* cubic SrSnF6 in Fm-3m, cubic: DFT-r2SCAN static εr 4.3
* tetragonal Hf2PdPt3 in P4mm, tetragonal: MS-B86bl average DOS within approximately ±0.2 eV of the Fermi level 0.584 states/eV per atom
* orthorhombic Na2PtP2 in Cmcm, orthorhombic: DFT-PBEsol atomic volume 20.7 Å³/atom
* Ni3Co in Pm-3m, on the lattice of Ni3Sn: PBEsol+SOC net magnetic moment μ 0.98 μB per atom; vs observed: unstrained Co0.25Ni0.75 (alloy, fcc, Fm-3m): saturation moment per atom = 0.876 μB (298 K)